[PBE] GaRhZr (space group P-62m, #189): magnetic moment = 0.00 Bohr magnetons per atom
[PBE0] HfSr₂GeO₆ (space group I4/m, #87): magnetic moment = 0.00 Bohr magnetons per atom